NO(a) → N(a) + O(a) dissociation step on the Ru(10-15) facet by rev-vdW-DF2 (remark: not checked against measurements) -> ΔEr (each adsorbed species calculated separately) -2.07 eV
the reaction Ti(CH3)* → Ti* + CH3* on Si-terminated C49-TiSi2(021) (axes a < c < b) by r2SCAN+rVV10//rev-vdW-DF2 (remark: this method puts whole depositions too far uphill) -> ΔEr (each adsorbed species calculated separately) -0.40 eV
reaction Si(CH3)2(N(CH3)2)* → N(CH3)2* + Si(CH3)2* on Mo(110) by optB88-vdW//rev-vdW-DF2 (remark: not checked against measurements) -> ΔEr (each adsorbed species calculated separately) 0.00 eV
the reaction CHC* → C2* + H* on Rh(211) by r2SCAN+rVV10//rev-vdW-DF2 (remark: not checked against measurements; the slab's lower magnetic state isn't used) -> ΔEr (each adsorbed species calculated separately) 0.32 eV